- α-cristobalite SiO2(101) slab with single (Q3) silanols at a coverage of 4.9 nm⁻², surface O atom (bonded to Si, and to Si of the adsorbate; 0.3 Å below the adsorbate-free surface's top heavy atom) beside the adsorbed product of the step O-Si(OEt)3* → O-SiH(OEt)2* + MeCH=O (earlier: Si(OEt)4 binds at O-H and loses OEt as EtOH), 0.61 nm⁻² coverage: HSE06 ΔSCF on r²SCAN+rVV10 geometries (remark: its lab check passed, but had no case like this; the product may have lower forms) O 1s BE (vs. E_vac of the adsorbate-free surface, one-point calibration to experiment) 538.11 eV, ΔBE(O 1s) vs. the substrate peak 0.16 eV
- ferroelectric Pca2_1 Hf0.5Zr0.5O2(001) film sandwiched between O-terminated IrO2(100) electrodes under short-circuit conditions, 8 cation planes thick, ordered alloy, rutile IrO2 strained to fit the film, abrupt single-domain model, polarization counted from cubic fluorite, with 1 O added for each outermost cation at its top interface, polarized toward the top interface: HSE06 band edges on the r²SCAN+rVV10 line-up (remark: this method missed its lab check; carriers spilled into the film in r2SCAN+rVV10, so barriers and fields reflect a pinned band edge, not the interface) EC − EF at the interface that the polarisation points away from 4.16 eV, Schottky barrier for electrons ΦBn (P toward the contact) 5.51 eV, hole Schottky barrier height with polarization pointing away from the interface 1.65 eV, hole injection barrier at the electrode to which the polarization points 0.30 eV
- the reaction CH3CH2I* → CH2CH2I* + H* on Ru(0001) precovered with 11.8 F per nm², 1.02 nm² cell: optB88-vdW//rev-vdW-DF2 (remark: the same calculation in rev-vdW-DF2 missed its lab check on clean surfaces' barriers; the barrier may be far too high, as the path may not begin at the reactant's lowest pose; the clean surface's value is doubtful) ΔETS relative to the clean surface (gas-phase reference for both) 1.78 eV
- non-crystalline In2O3, In atom (bonded to 6 O; 3.48 Å from the defect) at an O vacancy holding two H (charge +2; as one H on metal and a hydroxyl; the missing O was bonded to 4 In; nearest metals In at 2.1 Å, In at 2.1 Å, In at 2.4 Å, In at 2.6 Å and In at 3.5 Å): r2SCAN meta-GGA (remark: such values missed their lab check, which had only other elements; a learned potential made the glass) ¹¹⁵In quadrupolar coupling constant C_Q 131 MHz, asymmetry parameter η of the electric field gradient tensor 0.64
- SiC (F-43m), interstitial C at the Si core of the 90° Shockley partial, Burgers vector 1/6⟨112⟩, line along ⟨110⟩, glide plane (111), core structure: glide set, with the double-period reconstruction, one defect per 12.3 Å of line: HSE06 on r²SCAN geometries (remark: the same calculation in r2SCAN missed its lab check in Si) dislocation binding energy of the defect with charge +1, positive if attractive 3.87 eV, dislocation binding energy of the defect with charge +2, positive if attractive 3.73 eV, dislocation binding energy of the defect with charge 0, positive if attractive 4.14 eV
- ordered GeSe0.25S0.75 (P-1, #2), Ge-site Hf (Hf_Ge), atomically ordered alloy, substitution at the 2i Wyckoff site, 3 neighbouring S atoms, average site–S distance 2.44 Å: DD-RSH-CAM (remark: a less sure level) zero-phonon line (ZPL) for hole capture at q = +1 0.85 eV, relaxation energy for hole capture in charge state +1 0.19 eV, average vibrational quantum for hole capture by a center of charge +1 28 meV, lower limit on the Huang–Rhys factor for hole capture by a center of charge +1 7.0, classical barrier ΔEb for non-radiative hole capture in the +1 charge state 0.57 eV, peak photon energy emitted if hole capture by the +1 charge state is radiative 0.66 eV
- F-doped amorphous Ga-Zn-O (one F_O, Ga:Zn = 1:5), in place of an O atom that had two Zn neighbors at 1.88 and 1.90 Å and one Ga neighbor at 1.98 Å: HSE06 (relaxed in HSE06) (remark: a learned potential made the glass; not checked against measurements; one site in one model) Fermi level, counted upwards from the conduction band minimum, at which the ion takes two electrons and parts into a neutral O vacancy and a distant ion (charge +1) 0.40 eV
- clean m-ZrO2(-111), reaction Ti(NMe2)4 → Ti(NMe2)3* + NMe2* (dissociative adsorption), periodic cell with a 1.33 nm² cross section: r²SCAN+rVV10 (remark: this method missed its lab check on barriers; a higher saddle may lie on the way) activation energy from the adsorbed state 0.82 eV, energy of the transition state with respect to the infinitely separated reactants -2.22 eV, reverse barrier height 0.03 eV, overall energy barrier (largest rise from any state to a subsequent one) 0.82 eV